Simulation summary

| Crystal | Space group | Functional | Result |
|---|---|---|---|
| CuAg3In2 | P2/m | HSE06 | formation energy -0.02 eV per atom |
| Ba2SrTeO6 | R-3 | r2SCANh | calculated lowest direct band-gap energy E_dir 5.212 eV |
| YAgSeS | P3m1 | LDA | calculated lowest direct band-gap energy E_dir 1.524 eV |
| HfPdCu4 | F-43m | r2SCAN-L | formation energy -0.31 eV per atom |